Calculations on the gas-phase ion-pair formation e⁻ + SnF2(NH2)2 → SnF2(NH2)⁻ + NH2⁺ + e⁻ with r²SCAN-D4//ωB97X-D3(BJ) (remark: not checked against measurements) yield a thermochemical threshold Eth(0 K) of 10.82 eV. Calculations on the reaction Ir(cod)(Cp)* + O* → Ir(Cp)* + cyclo[CH(O)CH2CH2CHCHCH2CH2CH]* on Ir(211) (cod: 1,5-cyclooctadiene) with optB88-vdW//rev-vdW-DF2 (remark: this method puts whole depositions too far uphill) yield a reaction energy for separately adsorbed reactants and products of -2.42 eV.